{"compound": "Ti2InN", "space_group": "C2/m", "method": "r2SCAN meta-GGA", "DOS near EF (about ±0.4 eV) [states/eV per atom]": 0.559}
{"compound": "rhombohedral Ga7P2N2Sb3", "space_group": "R3m", "method": "DFT-LDA", "DOS near EF (about ±0.4 eV) [states/eV per atom]": 0.130}
{"compound": "CrRh2Sn", "space_group": "I4/mmm", "method": "optB86b-vdW", "DOS near EF (about ±0.4 eV) [states/eV per atom]": 0.582, "largest on-site spin moment [Bohr magnetons]": 2.755}
{"compound": "orthorhombic Ti2LiSn", "space_group": "Cmmm", "method": "HSE06 hybrid DFT", "DOS near EF (about ±0.4 eV) [states/eV per atom]": 0.705}
{"compound": "orthorhombic V2TiO5", "space_group": "Cmcm", "method": "DFT (PBEsol)", "DOS near EF (about ±0.4 eV) [states/eV per atom]": 0.676, "DOS spin polarization near EF [%]": 91.45, "largest on-site spin moment [Bohr magnetons]": 1.440}
{"compound": "monoclinic Ta6Zn2GaAl3", "space_group": "C2", "method": "HSE06 hybrid DFT", "DOS near EF (about ±0.4 eV) [states/eV per atom]": 0.294, "alloy formation enthalpy from the Amm2 parent compounds Ta2ZnAl and Ta2GaAl [meV atom⁻¹]": -12.94}
{"compound": "Hf10ZnCd", "space_group": "I4/mmm", "method": "r2SCAN meta-GGA", "DOS near EF (about ±0.4 eV) [states/eV per atom]": 1.019, "maximum phonon frequency at Γ (simulation cell) [cm^-1]": 155.9, "alloy formation enthalpy from the P4/mmm parent compounds Hf5Zn and Hf5Cd [meV atom⁻¹]": 15.60}
{"compound": "Ir2CuZn", "space_group": "P4mm", "method": "DFT (PBEsol)", "remark": "doubtful: it relaxed to a cell whose proportions differ from the given one's by over 8%", "DOS near EF (about ±0.4 eV) [states/eV per atom]": 0.719}
{"compound": "tetragonal HfZrMoNi", "space_group": "P4mm", "method": "BEEF-vdW", "DOS near EF (about ±0.4 eV) [states/eV per atom]": 0.880}
{"compound": "orthorhombic YLu3Zr2P6", "space_group": "Amm2", "system": "+0.75% (010) biaxial strain", "method": "HSE06 hybrid DFT", "DOS near EF (about ±0.4 eV) [states/eV per atom]": 0.220, "strain energy per atom [meV atom⁻¹]": 2.012, "mean in-plane normal stress in the tension-positive convention [GPa]": 2.082}
{"compound": "NbVB4", "space_group": "Pmmm", "system": "1 + 1 superlattice", "method": "mBEEF", "DOS near EF (about ±0.4 eV) [states/eV per atom]": 0.388}
{"compound": "triclinic TaTiMo10", "space_group": "P-1", "method": "AM05", "DOS near EF (about ±0.4 eV) [states/eV per atom]": 0.551}